First-principles data

formula & symmetry & theory & remark & result \\
\hline
Fe2Co3MnNi2 & Cmmm & DFT-PBEsol & not the ground state & G$_{VRH}$ 115.8 GPa; E$_{VRH}$ 292.5 GPa; Poisson's ratio (Voigt–Reuss–Hill average) 0.263; longitudinal acoustic velocity (polycrystalline average) 6.276 km s⁻¹; v$_t$ (polycrystal) 3.562 km s⁻¹; θ$_D$ from elastic constants 538.8 K \\
TaMoReSe6 & Cm & SevenNet-0+D3(BJ) (machine-learned potential) & - & G$_{VRH}$ 17.52 GPa; E$_{VRH}$ 47.22 GPa; Poisson's ratio (Voigt–Reuss–Hill average) 0.348 \\